Relaxed structures from a DFT study of interstitial F at the As core of the 90° Shockley partial in GaAs (F-43m)

They can include metastable forms and reference structures, such as a clean host or a free molecule. Learned potentials proposed many of the starting structures, and made any amorphous part.

The host after the guest has left (288 As and 288 Ga atoms), relaxed in r2SCAN:
576
Lattice="19.6274 -19.6999 0.0151 21.968 19.6999 -0.0305 0 0 16.0337" pbc="T T T"
As 22.629 -13.54 0.006
As 17.961 -10.256 0.004
As 24.874 -10.242 0.007
Ga 20.279 -9.438 0.007
Ga 27.176 -9.445 -0.001
As 20.306 -6.981 0.013
As 27.184 -7.008 0.017
Ga 22.623 -6.159 0.015
Ga 29.487 -6.232 0.033
Ga 8.592 -6.131 0.004
Ga 15.689 -6.148 0.002
As 8.501 -3.668 0.01
As 15.811 -3.688 0.004
As 22.724 -3.705 0.023
Ga 3.808 -2.886 0.003
Ga 18.172 -2.872 0.015
Ga 25.04 -2.878 0.017
As 18.512 -0.426 0.016
As 25.306 -0.43 0.016
Ga 1.14 0.416 0.02
Ga 20.843 0.424 0.01
As 28.121 2.798 0.005
As 21.154 2.87 0.008
As 14.369 3.002 0
Ga 30.529 3.556 0.014
Ga 23.498 3.691 0.006
Ga 16.661 3.762 0.003
As 30.595 6.06 -0.014
As 16.719 6.199 -0.001
As 23.597 6.15 -0.001
Ga 19.021 6.996 -0.002
Ga 25.93 6.959 -0.002
As 12.136 9.405 -0.008
As 19.024 9.445 -0.01
As 25.954 9.423 -0.013
Ga 14.426 10.228 -0.005
Ga 28.281 10.236 -0.02
Ga 21.329 10.253 -0.013
As 14.382 12.667 0.002
Ga 23.585 13.521 -0.025
As 29.521 -3.797 0.051
Ga 31.807 -3.026 0.125
As 3.482 -0.427 0.066
Ga 7.897 0.416 0.067
Ga 13.9 0.621 0.256
As 32.278 -0.633 0.508
Ga 11.632 0.617 1.329
As 34.573 -0.595 1.697
Ga 12.168 -6.064 1.94
As 12.227 -3.575 1.859
Ga 35.059 -2.996 1.949
Ga 39.226 0.418 1.919
As 10.977 2.935 1.906
As 16.984 -16.824 1.977
Ga 19.286 -15.99 1.996
As 19.169 -13.538 2
As 26.048 -13.509 1.992
Ga 14.461 -12.757 1.997
Ga 21.472 -12.716 2.004
As 14.459 -10.271 1.998
As 21.432 -10.264 2.008
As 28.303 -10.266 1.998
Ga 30.614 -9.518 2.007
Ga 9.814 -9.405 2.008
Ga 16.791 -9.441 2.01
Ga 23.733 -9.436 2.013
As 30.597 -7.102 2.015
As 16.826 -6.971 2.02
As 23.75 -6.989 2.017
As 9.822 -6.909 2.003
Ga 19.162 -6.158 2.02
Ga 26.055 -6.181 2.015
As 5.02 -3.69 2.014
As 19.278 -3.698 2.032
As 26.125 -3.732 2.019
Ga 21.616 -2.867 2.03
Ga 28.427 -2.942 2.032
Ga 14.666 -2.82 1.989
As 28.615 -0.481 1.976
As 21.902 -0.416 2.04
Ga 17.491 0.429 2.044
Ga 24.241 0.42 2.036
As 31.68 2.727 2.043
As 4.248 2.867 1.995
As 17.734 2.88 2.013
As 24.627 2.862 2.022
Ga 34.128 3.545 1.952
Ga 20.052 3.699 2.025
Ga 27.002 3.662 2.018
Ga 6.497 3.757 1.962
Ga 13.226 3.823 1.981
As 27.091 6.13 2.007
As 34.095 6.056 1.966
As 13.279 6.238 2.008
As 20.143 6.157 2.009
Ga 29.44 6.926 1.998
Ga 8.706 7.009 1.955
Ga 15.584 7 2.004
Ga 22.463 6.968 2.015
As 15.575 9.438 2.003
As 22.48 9.43 1.999
As 29.464 9.417 1.987
Ga 24.8 10.241 2.002
Ga 17.869 10.255 1.994
As 17.813 12.704 1.979
As 24.761 12.708 1.987
Ga 20.104 13.526 1.974
Ga 27.078 13.543 1.985
As 19.98 15.981 1.952
Ga 22.267 16.807 1.958
As 21.941 19.266 1.952
Ga 32.88 -6.311 2.062
As 32.834 -3.895 2.125
Ga 7.338 -2.815 2.054
As 15.184 -0.402 2.073
Ga 4.647 0.422 2.059
As 7.031 -0.358 2.201
Ga 30.896 0.351 2.242
As 11.758 -0.367 3.667
Ga 35.679 0.4 3.846
Ga 11.165 -2.766 3.916
As 38.074 -0.429 3.89
As 35.429 2.852 3.932
Ga 37.759 3.695 3.941
Ga 9.866 3.807 3.938
As 20.442 -16.829 3.998
Ga 22.729 -15.994 4.008
As 15.681 -13.545 3.993
As 22.618 -13.547 4.008
Ga 18 -12.72 4.002
Ga 24.907 -12.723 4.008
As 10.982 -10.264 4.005
As 17.968 -10.261 4.008
As 24.859 -10.282 4.013
Ga 27.153 -9.482 4.006
Ga 13.302 -9.393 3.993
Ga 20.284 -9.441 4.012
As 27.137 -7.056 4.017
As 20.314 -6.985 4.018
As 13.317 -6.901 3.979
Ga 29.446 -6.344 4.01
Ga 22.626 -6.155 4.021
Ga 15.672 -6.114 4.021
Ga 8.666 -6.025 4.014
As 29.424 -3.939 4.01
As 22.733 -3.702 4.028
As 36.192 -3.737 3.988
As 15.762 -3.645 4.038
As 8.688 -3.512 4.021
Ga 3.776 -2.894 4.002
Ga 18.145 -2.853 4.036
Ga 25.052 -2.883 4.027
As 3.438 -0.435 4.004
Ga 1.105 0.415 3.973
Ga 27.603 0.39 3.977
As 28.168 2.806 4.024
As 14.303 2.884 3.971
As 21.176 2.866 4.036
As 7.582 2.988 3.988
Ga 30.585 3.613 4.041
Ga 16.604 3.697 4.011
As 23.617 6.141 4.024
As 30.604 6.096 4.022
As 9.852 6.232 3.953
As 16.693 6.151 4.008
Ga 25.958 6.937 4.036
Ga 32.945 6.941 3.976
Ga 12.145 7.019 4.01
Ga 18.997 6.972 4.011
As 12.13 9.439 4.013
As 19.009 9.428 4
As 25.981 9.42 4.009
Ga 14.436 10.209 4.021
Ga 21.314 10.248 3.998
Ga 28.306 10.273 3.994
As 14.404 12.636 4.042
As 21.263 12.707 3.982
As 28.304 12.764 3.984
Ga 16.666 13.511 3.99
Ga 23.569 13.519 3.982
As 23.445 15.978 3.967
Ga 18.822 16.818 3.952
Ga 31.649 -3.067 4.107
As 18.493 -0.407 4.097
As 25.301 -0.429 4.06
Ga 14.062 0.42 4.065
Ga 20.852 0.418 4.083
Ga 23.532 3.673 4.057
Ga 8.059 0.603 4.266
As 31.106 -0.673 4.48
Ga 10.322 0.61 5.352
As 28.91 -0.654 5.755
As 34.778 -0.448 5.922
Ga 39.237 0.424 5.916
As 10.953 2.927 5.92
As 16.974 -16.818 5.983
Ga 19.28 -15.994 6
As 19.167 -13.539 6.009
As 26.045 -13.507 6.026
Ga 14.526 -12.691 5.999
Ga 21.47 -12.721 6.014
As 21.428 -10.268 6.019
As 28.305 -10.262 6.01
As 14.492 -10.223 5.994
Ga 30.608 -9.479 6.031
Ga 9.821 -9.402 6.011
Ga 16.82 -9.418 6.011
Ga 23.728 -9.444 6.015
As 30.584 -7.056 6.039
As 16.849 -6.958 6.012
As 23.741 -6.999 6.024
As 9.824 -6.909 6.015
Ga 32.872 -6.258 6.048
Ga 26.043 -6.196 6.023
Ga 12.168 -6.06 6.002
Ga 19.181 -6.149 6.022
As 26.078 -3.757 6.046
As 4.994 -3.71 6
As 19.301 -3.694 6.027
As 12.218 -3.568 6.003
Ga 28.383 -3.049 6.002
Ga 21.641 -2.866 6.045
Ga 35.032 -2.914 5.985
Ga 7.305 -2.836 6.005
Ga 4.475 0.425 6.028
As 4.235 2.879 6.001
As 17.709 2.873 6.025
As 31.959 2.855 5.997
Ga 13.245 3.73 5.981
Ga 20.039 3.688 6.031
Ga 34.27 3.713 5.965
Ga 6.5 3.758 6.016
As 27.126 6.073 6.047
As 13.265 6.173 6
As 20.135 6.15 6.017
As 34.179 6.174 5.975
Ga 29.453 6.94 6.028
Ga 8.709 7.007 5.971
Ga 15.567 6.969 6.012
Ga 22.455 6.965 6.018
As 15.578 9.406 6.017
As 22.474 9.428 6.003
As 29.467 9.427 6.004
Ga 17.865 10.249 6.003
Ga 24.795 10.236 6.003
As 17.819 12.702 5.992
As 24.751 12.702 5.987
Ga 20.106 13.535 5.984
Ga 27.066 13.529 5.981
As 19.988 15.994 5.964
Ga 22.275 16.819 5.97
As 21.97 19.28 5.951
As 32.811 -3.824 6.082
Ga 14.63 -2.79 6.064
As 6.772 -0.416 6.093
As 21.995 -0.427 6.064
Ga 17.329 0.43 6.095
Ga 32.513 0.445 6.081
As 24.685 2.817 6.062
Ga 27.083 3.573 6.075
As 14.927 -0.338 6.207
Ga 24.37 0.351 6.179
As 10.188 -0.396 7.675
Ga 10.818 -2.795 7.917
Ga 35.89 0.448 7.915
Ga 9.876 3.78 7.935
As 20.435 -16.826 8.011
Ga 22.724 -15.995 8.02
As 15.704 -13.511 8.009
As 22.622 -13.543 8.021
Ga 18.016 -12.699 8.017
Ga 24.902 -12.684 8.019
As 11.002 -10.226 8.019
As 17.975 -10.24 8.021
As 24.866 -10.249 8.023
Ga 27.166 -9.45 8.015
Ga 13.33 -9.398 8.003
Ga 20.291 -9.43 8.024
As 20.317 -6.975 8.032
As 27.16 -7.017 8.03
As 13.356 -6.927 7.986
Ga 22.633 -6.156 8.035
Ga 29.457 -6.241 8.042
Ga 8.594 -6.131 8.021
Ga 15.704 -6.132 8.02
As 8.5 -3.667 8.026
As 15.822 -3.676 8.023
As 22.746 -3.71 8.047
As 36.192 -3.727 7.988
Ga 3.805 -2.88 8.015
Ga 18.186 -2.864 8.038
As 25.697 -0.476 8.047
As 18.533 -0.42 8.042
As 38.201 -0.415 7.952
Ga 1.113 0.418 8.014
As 28.438 2.741 8.043
As 7.629 2.887 8
As 21.176 2.863 8.032
As 35.477 2.892 7.97
As 14.362 3.001 8.019
Ga 30.765 3.643 8.035
Ga 23.531 3.677 8.039
Ga 37.784 3.729 7.97
Ga 16.653 3.761 8.023
As 23.607 6.14 8.022
As 30.683 6.12 8.014
As 9.843 6.21 7.971
As 16.715 6.196 8.022
Ga 25.948 6.929 8.026
Ga 12.142 6.994 8
Ga 19.013 7.001 8.015
Ga 32.995 6.994 7.991
As 12.13 9.422 8.01
As 25.962 9.403 8.008
As 19.022 9.45 8.008
Ga 14.431 10.212 8.015
Ga 28.282 10.239 8.007
Ga 21.324 10.265 8.003
As 14.399 12.645 8.018
As 21.275 12.722 7.99
As 28.246 12.711 7.994
Ga 16.665 13.519 7.992
Ga 23.581 13.534 7.99
As 23.466 15.993 7.977
Ga 18.829 16.821 7.968
As 29.445 -3.812 8.053
Ga 31.683 -2.927 8.05
Ga 25.042 -2.81 8.053
As 31.553 -0.454 8.058
As 3.464 -0.423 8.071
Ga 7.892 0.419 8.081
Ga 20.88 0.411 8.05
Ga 29.205 0.35 8.091
Ga 13.893 0.621 8.27
Ga 11.623 0.619 9.351
As 12.226 -3.573 9.877
As 34.872 -0.429 9.94
As 10.971 2.937 9.923
As 16.987 -16.807 10.011
Ga 19.289 -15.983 10.02
As 19.176 -13.53 10.022
As 26.049 -13.503 10.009
Ga 14.534 -12.683 10.021
Ga 21.477 -12.711 10.024
As 21.437 -10.259 10.028
As 28.307 -10.251 10.015
As 14.496 -10.215 10.017
Ga 30.615 -9.479 10.026
Ga 9.821 -9.4 10.03
Ga 16.823 -9.406 10.029
Ga 23.738 -9.434 10.033
As 30.593 -7.054 10.038
As 23.757 -6.988 10.04
As 9.824 -6.905 10.021
As 16.847 -6.944 10.039
Ga 26.06 -6.177 10.043
Ga 32.88 -6.245 10.023
Ga 12.171 -6.061 9.959
Ga 19.182 -6.141 10.039
As 32.827 -3.813 10.012
As 5.017 -3.684 10.028
Ga 21.646 -2.855 10.047
Ga 35.056 -2.898 9.995
Ga 14.664 -2.82 10.004
Ga 24.424 0.345 9.959
Ga 32.593 0.422 10.002
Ga 39.278 0.439 9.973
As 24.701 2.815 10.016
As 31.994 2.832 10.048
As 4.241 2.872 10.011
As 17.728 2.881 10.027
Ga 27.109 3.548 10.024
Ga 20.046 3.702 10.026
Ga 34.297 3.72 10.004
Ga 6.493 3.762 9.979
Ga 13.22 3.827 9.997
As 27.135 6.056 10.002
As 13.275 6.243 10.023
As 20.139 6.159 10.018
As 34.189 6.18 9.995
Ga 29.467 6.914 10.016
Ga 8.708 7.021 9.972
Ga 15.58 7.002 10.025
Ga 22.456 6.975 10.017
As 15.575 9.438 10.026
As 22.478 9.437 10.007
As 29.473 9.41 10.006
Ga 24.798 10.249 10.005
Ga 17.868 10.259 10.009
As 17.818 12.709 9.997
As 24.76 12.716 9.996
Ga 20.108 13.534 9.993
Ga 27.076 13.55 10.001
As 19.989 15.989 9.976
Ga 22.275 16.812 9.979
As 21.975 19.273 9.982
As 19.303 -3.684 10.053
As 26.117 -3.733 10.05
Ga 28.435 -3.012 10.123
Ga 7.336 -2.813 10.069
As 15.175 -0.401 10.087
As 22.007 -0.418 10.05
Ga 4.636 0.426 10.069
Ga 17.481 0.431 10.051
As 7.024 -0.356 10.214
As 29.025 -0.63 10.436
As 31.307 -0.65 11.735
As 11.756 -0.369 11.685
Ga 11.163 -2.768 11.934
As 20.442 -16.825 12.025
Ga 22.729 -15.991 12.03
As 15.705 -13.52 12.025
As 22.621 -13.543 12.03
Ga 18.017 -12.703 12.03
Ga 24.91 -12.718 12.029
As 10.985 -10.26 12.03
As 24.865 -10.276 12.034
As 17.981 -10.246 12.029
Ga 27.159 -9.472 12.027
Ga 13.306 -9.388 12.015
Ga 20.296 -9.43 12.034
As 20.328 -6.974 12.038
As 27.151 -7.046 12.044
As 13.318 -6.898 11.998
Ga 15.673 -6.111 12.039
Ga 22.642 -6.144 12.044
Ga 8.666 -6.025 12.032
As 36.204 -3.731 11.992
As 8.686 -3.512 12.038
Ga 31.683 -3.058 12.008
Ga 3.78 -2.892 12.022
Ga 18.145 -2.851 12.044
As 3.45 -0.433 12.027
As 38.204 -0.415 11.992
Ga 1.122 0.421 12.007
Ga 20.854 0.418 12.041
Ga 35.875 0.426 11.965
As 14.3 2.885 11.984
As 21.176 2.867 12.023
As 35.483 2.875 12.002
As 7.58 2.991 12.004
Ga 30.648 3.534 12.04
Ga 16.6 3.7 12.025
Ga 23.533 3.675 12.005
Ga 37.787 3.723 11.998
Ga 9.864 3.813 11.956
As 30.633 6.047 12.019
As 23.616 6.143 12.01
As 9.852 6.239 11.969
As 16.691 6.153 12.026
Ga 25.958 6.94 11.993
Ga 32.956 6.946 12
Ga 12.146 7.028 12.024
Ga 18.995 6.972 12.02
As 19.011 9.426 12.01
As 25.981 9.423 11.998
As 12.13 9.452 12.025
Ga 14.429 10.246 12.026
Ga 21.314 10.248 12.009
Ga 28.308 10.273 12.002
As 14.39 12.684 12.025
As 21.266 12.706 11.997
As 28.303 12.765 11.998
Ga 16.669 13.519 12
Ga 23.571 13.521 11.997
As 23.449 15.979 11.987
Ga 18.839 16.822 11.983
Ga 29.457 -6.322 12.066
As 29.45 -3.921 12.114
As 22.763 -3.692 12.052
As 15.762 -3.642 12.053
Ga 25.09 -2.868 12.076
As 18.492 -0.405 12.093
As 25.435 -0.425 12.069
Ga 14.058 0.421 12.081
As 28.221 2.782 12.079
Ga 27.798 0.344 12.299
Ga 8.057 0.605 12.279
Ga 10.322 0.61 13.37
As 34.58 -0.467 13.819
As 10.954 2.928 13.935
As 16.99 -16.819 14.031
Ga 19.289 -15.987 14.035
As 19.175 -13.533 14.036
As 26.048 -13.506 14.044
Ga 14.492 -12.724 14.02
Ga 21.477 -12.713 14.038
As 21.437 -10.259 14.039
As 28.309 -10.262 14.029
As 14.474 -10.249 14.015
Ga 9.815 -9.408 14.03
Ga 16.805 -9.432 14.029
Ga 23.738 -9.43 14.036
As 16.84 -6.969 14.029
As 23.761 -6.981 14.047
As 9.822 -6.913 14.034
Ga 19.173 -6.155 14.037
Ga 32.866 -6.226 14.046
Ga 12.165 -6.064 14.021
As 4.996 -3.711 14.018
As 19.291 -3.698 14.039
As 12.216 -3.571 14.021
Ga 21.63 -2.87 14.043
Ga 35.035 -2.894 13.968
Ga 7.306 -2.836 14.023
As 21.94 -0.421 14.044
Ga 24.267 0.419 14.027
Ga 39.309 0.426 13.989
As 4.239 2.879 14.02
As 17.71 2.872 14.033
As 24.639 2.865 14.033
Ga 34.215 3.631 14.005
Ga 13.248 3.73 13.996
Ga 20.039 3.689 14.025
Ga 27.013 3.679 14.035
Ga 6.503 3.759 14.035
As 20.137 6.15 14.024
As 27.093 6.141 14.022
As 34.136 6.112 14.003
As 13.267 6.173 14.012
Ga 29.446 6.923 14.01
Ga 8.712 7.007 13.99
Ga 15.564 6.983 14.026
Ga 22.458 6.962 14.016
As 15.57 9.427 14.025
As 22.475 9.425 14.011
As 29.466 9.415 14.007
Ga 17.868 10.241 14.014
Ga 24.795 10.233 14.003
As 17.822 12.688 13.997
As 24.752 12.699 13.998
Ga 20.11 13.525 14.003
Ga 27.067 13.528 13.996
As 19.996 15.981 13.988
Ga 22.282 16.811 13.996
As 22.017 19.277 14.002
Ga 30.615 -9.49 14.054
As 30.598 -7.072 14.07
Ga 26.07 -6.172 14.051
As 32.806 -3.788 14.053
As 26.166 -3.727 14.076
Ga 28.461 -2.878 14.097
Ga 14.627 -2.791 14.079
As 6.777 -0.415 14.111
Ga 32.037 0.29 14.05
Ga 4.483 0.425 14.052
Ga 17.327 0.43 14.096
As 31.85 2.765 14.07
As 29.033 -0.507 14.227
As 14.927 -0.339 14.22
As 10.19 -0.396 15.69
Ga 35.758 0.349 15.815
Ga 10.818 -2.794 15.934
As 38.126 -0.434 15.939
As 20.451 -16.829 16.036
Ga 22.734 -15.992 16.041
As 15.672 -13.543 16.027
Ga 17.992 -12.717 16.035
Ga 24.908 -12.68 16.037
As 10.973 -10.273 16.036
Ga 13.302 -9.43 16.021
As 13.342 -6.951 16.004
As 36.186 -3.767 15.966
Ga 27.641 0.348 15.979
As 35.426 2.808 15.99
As 7.633 2.884 16.017
Ga 37.74 3.697 15.995
Ga 9.879 3.777 15.952
As 9.846 6.205 15.987
Ga 32.927 6.928 16.005
Ga 12.148 6.98 16.017
As 21.277 12.71 16.009
As 28.247 12.708 16.007
Ga 16.666 13.492 15.993
As 23.471 15.981 15.999
Ga 18.814 16.808 15.977
